Simulation summary

Compound & Case & Theory & Result \\
\hline
gas-phase reaction GeCl3(dmp) → GeCl3 + dmp & dmp: 3-dimethylaminopropyl & PBE0-D3(BJ) & Ge-C bond distance to the departing ligand in the reactant complex 1.944 angstrom; Ge-N bond distance to the departing ligand in the reactant complex 2.891 angstrom; cumulative Wiberg-Mayer bond order of the leaving ligand to the remaining fragment 0.96; relaxed force constant of the bond that breaks 246 N/m; net Bader charge on the leaving group in the reactant -0.17 e; D_e to unrelaxed fragments 377 kJ mol⁻¹ \\
the gas-phase reaction GeMe3(tBu) → GeMe3 + tBu & - & PBE0-D3(BJ) & Ge-C bond distance to the departing ligand in the reactant complex 1.983 angstrom; cumulative Wiberg-Mayer bond order of the leaving ligand to the remaining fragment 0.83; relaxed force constant of the bond that breaks 231 N/m; net Bader charge on the leaving group in the reactant -0.37 e; D_e to unrelaxed fragments 331 kJ mol⁻¹ \\